compound	symmetry	method	density [g/cm³]	energy above competing phases [meV/atom]	cohesive energy [eV/atom]
InNbO$_{4}$	C2/m	r2SCAN	5.26	45	5.83
ordered Mg$_{0.5}$Cd$_{0.5}$Te	P$\bar{4}$m2	r²SCAN+rVV10	4.79	3	2.81